Computed values

Compound & Space group & System & Method & Remark & Result \\
\hline
polar orthorhombic (Pca21) Hf0.5Zr0.5O2 with Ba on 3.12% of the cation sites and compensating vacancies on 1.56% of the O sites & - & stress-free, one quasi-random Zr16Hf15BaO63 cell & DFT (PBEsol) & not checked against measurements & lattice constant a 5.262 Å; lattice constant b 5.037 Å; lattice constant c 5.084 Å \\
bare Ag(111) & - & ordered monolayer of the phosphonic acid C4H11O3P (R-PO(OH)2 → RPO3H* + ½ H2, R = butyl), 4.63 molecules per nm², 1 per cell & rev-vdW-DF2 & this kind of calculation missed its lab check; such tilts were far too large & tilt of the tails from the surface normal 43 degrees \\
Mn solute in the Σ19 (331)/[1$\bar{1}$0] symmetrical tilt grain boundary of fcc Cu & - & one solute atom per 1.11 nm² & RPBE & only its sign in r2SCAN was checked against measurements & Rice-Wang change in the work of separation per solute atom (negative if embrittling) (solute at its most stable site on either fracture surface) 0.19 eV \\
amorphous Ga$_2$O$_3$ & - & Ga atom (bonded to 6 O at 1.89 to 2.14 Å), defect-free, quenched sample 4 & LAK on r2SCAN geometries & such values missed their lab check; a learned potential made the glass & quadrupole coupling C_Q of ⁷¹Ga -17.3 MHz \\
InP & F$\bar{4}$3m & Se_P at the (111) intrinsic stacking fault, charge +1, relative to its site in the bulk on the polar fault's lower-energy side & r2SCAN (VASP) & not checked against measurements; uncertain by about 0.005 eV from the potential step across the fault & site energy (0.4 Å from the fault's middle towards the anion face, in hexagonal stacking) 0.008 eV; site energy (3.0 Å from the fault's middle towards the cation face, in hexagonal stacking) -0.007 eV; site energy (3.9 Å from the fault's middle towards the anion face, in cubic stacking) 0.030 eV; site energy (10.7 Å from the fault's middle towards the anion face, in cubic stacking) 0.033 eV \\
TaC & Fm$\bar{3}$m & Zn$_\text{i}$ diffusion & PBEsol on r2SCAN geometries & not checked against measurements & migration barrier (in all three dimensions) 2.31 eV; solution energy at the highest saddle (against bulk Zn) 10.45 eV \\
a-Si$_2$N$_2$O & - & reaction Si-N + H2O → Si-OH + H-N of one molecule with one Si-N bond, at one 1.88 Å bond picked for a low transition state, with the attacked Si bonded to 4 N, and the leaving N to 3 Si at angles of 89° and 156° to the bond & r2SCAN+rVV10 & a learned potential made the glass & zero-point correction to the energy of the molecule beside the bond before it reacts (relative to the free gas and the empty glass) 0.08 eV; zero-point correction to the reaction energy (from the free gas and the empty glass) 0.17 eV \\
substitutional vanadium at the Zr site in free-standing monolayer 1T-ZrS$_2$ & - & - & rev-vdW-DF2 & such values missed their lab check & transition level above valence band (+2/0) -0.29 eV; transition level below conduction band (+2/0) 1.42 eV; transition level relative to the vacuum level (+2/0) -6.88 eV \\
bare Ru(0001) versus amorphous Si3N4 with 4.3 NH2 and 4.3 NH per nm² & - & initial uptake of bis(2,4-dimethylpentadienyl)ruthenium with no inhibitor, precursor at 10 Pa & transition-state theory on optB88-vdW//r2SCAN+rVV10 (no better than guessing on published processes) & r2SCAN+rVV10 missed its lab check on sticking probabilities; first steps on ideal surfaces, not a film's selectivity; one patch of a glass that a learned potential made; the slab has a lower form; this approach missed its lab check on selectivity; uptake on Ru(0001) may be too high & log10 of the uptake rate on Ru(0001) over that on Si3N4 (150 °C) 10.4; log10 of the uptake rate on Ru(0001) over that on Si3N4 (250 °C) 8.1; log10 of the uptake rate on Ru(0001) over that on Si3N4 (350 °C) 6.8 \\
the reactant complex of the gas-phase abstraction SnCl2 + SiH3 → SnCl + SiH3Cl & - & doublet & r2SCAN-D4//ωB97X-D3(BJ) & not checked against measurements & enthalpy at 298 K relative to the separated reactants -84.6 kJ/mol \\
a-SiO$_2$ (4.1 OH/nm²) & - & reaction [C4H12NSi]* + Ru(chd)(CO)3 → [C4H12NSi]Ru(chd)(CO)2* + CO (Ru(chd)(CO)3 = tricarbonyl(1,3-cyclohexadiene)ruthenium) at a full inhibitor layer of bis(dimethylamino)dimethylsilane (bound by SiMe2(NMe2)2 + H* → SiC4H12N* + C2H7N; 2.1 per nm²), less one molecule per cell,, 1.45 nm² cell, gas at 10 Pa & transition-state theory on rev-vdW-DF2//r2SCAN+rVV10 & not checked against measurements; an unconfirmed saddle; one patch of a glass that a learned potential made; the reference layer relaxed to a lower form; the slab has a lower form; with estimated vibrations & log10 of the rate constant of the reaction from the adsorbed state in s⁻¹ (250 °C) -4.8 \\
Ru(0001) with 1 ML of H in fcc sites & - & N atom (in C10H31N5Ta, which has no bond to the surface; bonded to 2 C and Ta; N-C 1.44 to 1.45 Å, N-Ta 2.02 Å) of reacted Ta(NMe2)5 (turned into C10H31N5Ta (with H from the slab, with no bond to the surface)), coverage 0.99 per nm² & r2SCAN ΔSCF on r2SCAN+rVV10 geometries & not checked against measurements; other products may be lower & initial-state part of the N 1s shift (relative to N bonded to 2 C and Ta in gaseous Ta(NMe2)5, the mean over its unlike such atoms, after adding the adsorbate-free surface's work function) 2.82 eV \\
amorphous carbon-doped silicon oxide (SiCOH) with a methyl/Si molar ratio of two thirds (represented by Si$_{27}$C$_{18}$O$_{45}$H$_{54}$) & - & reaction Si-O + H2 → Si-H + H-O of one molecule with one Si-O bond, at one 1.64 Å bond picked for a low transition state, with the attacked Si bonded to 3 O and 1 C, and the leaving O to 2 Si at an angle of 127° to the bond & r2SCAN+rVV10 & barely checked against measurements; the glass is a bond-switching model; probably about 0.2 eV too low, to judge by coupled cluster on molecules & transition-state energy (relative to the free gas and the empty glass) 2.43 eV; activation barrier (from the molecule's lowest state beside the bond) 2.37 eV \\
the aqueous oxidation of the Ga-N bond of GaCl2(H2O)-NH2 (a cluster model of GaN) by H2O2 & - & 3 further explicit waters, etchant at 1 mol/L, multistep oxidation & ωB97M-V/C-PCM//B3LYP-D4 & this method missed its lab check; probably too high, as this functional overestimates saddles with a long O-O bond; includes the metal's uptake of water; the metal may hold too few waters & Gibbs energy of the second transition state relative to the separated reactants (Ga-O forms, N-O forms, Ga-N breaks and O-O breaks, 25 °C) 161.5 kJ/mol \\
a free-standing (-111) film of 5 cation layers cut from monoclinic (P21/c) ZrO2 & - & in-plane lattice relaxed, with areas as cut, bare & PBEsol on r2SCAN+rVV10 geometries & not checked against measurements & surface energy (mean of both faces) 1.03 J/m²; energy relative to the bulk monoclinic (P21/c) phase 286.5 meV per cation; magnitude of the difference between its faces' vacuum levels 0.00 eV \\
the aqueous equilibrium [B(OH)3] + H3PO4 ⇌ [B(H2PO4)(OH)2] + H2O & - & ligand, in any protonation state: phosphate & PBE0-D3(BJ)/SMD//B3LYP-D4 with no outer waters & not checked against measurements, and ωB97M-V/SMD's mean absolute error on binding constants is 8.1 log units & log10 of the equilibrium constant at 25 °C -2.6 \\
adsorbate-free W(110) against non-crystalline Si$_3$N$_4$ with 4.3 NH$_2$ and 4.3 NH per square nanometre & - & initial uptake of MoCl5 after the inhibitor acetic acid (100 Pa; a layer with a one-molecule gap in each cell wherever it stays), precursor at 10 Pa & transition-state theory on optB88-vdW//r2SCAN+rVV10 (no better than guessing on published processes) & r2SCAN+rVV10 missed its lab check on sticking probabilities; first steps on ideal surfaces, not a film's selectivity; one patch of a glass that a learned potential made; the limits are for a further step that takes 1 s or no time; the slab has a lower form; this approach missed its lab check on selectivity; uptake on Si3N4 is rough; uptake on W(110) is rough & lower limit of log10 of the uptake rate on W(110) over that on Si3N4 (250 °C) -4.2; lower limit of log10 of the uptake rate on W(110) over that on Si3N4 (400 °C) -7.0; upper limit of log10 of the uptake rate on W(110) over that on Si3N4 (250 °C) 0.0; upper limit of log10 of the uptake rate on W(110) over that on Si3N4 (400 °C) 0.2 \\
gas-phase reaction cyclo[CH(SiH3)CHCHCHCH] → CpH + SiH2 & - & - & rev-vdW-DF2//PBE0-D3(BJ) & the same calculation in ωB97M-V missed its lab check on main-group barriers & activation enthalpy at 298 K (one step) 244.4 kJ/mol \\
solid YF$_3$ & Pnma & etch reaction YF3(s) + 2 pyridine(g) → YF3(py)2(g) (py = pyridine) & HSE06-D3(BJ)//r2SCAN+rVV10 & only r2SCAN+rVV10 has a lab check's verdict & overall reaction energy per atom removed 1.98 eV \\
H2O adsorbed on bare amorphous InGaZnO4 & - & coverage 0.86 per nm², reacted: split into OH (on Ga and In) and H (on O), 1 O-H bond opened & RPBE-D3//r2SCAN+rVV10 & not checked against measurements; one small patch, and a learned potential made the glass; other products may be lower & reactive adsorption energy from the gas (negative if exothermic) -0.78 eV \\
P-substituted 2H-WS$_2$ (P63/mmc, 6.25% of the S sublattice, 2.3×10²¹ dopants/cm³) & - & bulk layered crystal, periodic array of neutral dopants, at the undoped r2SCAN+rVV10 lattice, no spin-orbit coupling & r2SCAN on r2SCAN+rVV10 geometries & the same calculation in HSE06 missed its lab check & calculated change in the band gap on doping (between the host-like band edges) -0.211 eV \\
monoclinic HfO$_2$ & P2$_1$/c & C substitutional on O paired with a H interstitial, on the O site with 4 Hf neighbours at a mean 2.20 Å, net spin 1 μB at charge -2 and 0 μB at charge -3 & HSE06 hybrid DFT & one charge is never the lowest (negative U); the pair isn't bound at some charges & transition level above valence band (-2/-3) 3.16 eV; transition level below conduction band (-2/-3) 2.56 eV \\
Si(110) with a monolayer of H (one on each outermost Si atom) & - & etch step (*Si)(*SiH)2SiCl + HCl(g) → (*Si)(*SiH)SiCl2 + *SiH2 (HCl breaking the Si-Si chain bond), 1.25 nm² cell & HSE06-D3(BJ)//r2SCAN+rVV10 & r2SCAN+rVV10 missed its lab check on barriers & activation barrier (from the adsorbed state) 2.15 eV; transition-state energy (relative to the separated reactants) 1.92 eV; reverse barrier 1.09 eV \\
4H-SiC & - & Sr substitutional on C, on the 2a site with 4 Si neighbours at a mean 1.89 Å & r2SCAN with HSE06 band edges & a charge may not be stable; an unsure finite-size correction; the host's gap may be too narrow & transition level above valence band (+5/+4) 0.11 eV; transition level below conduction band (+5/+4) 3.03 eV \\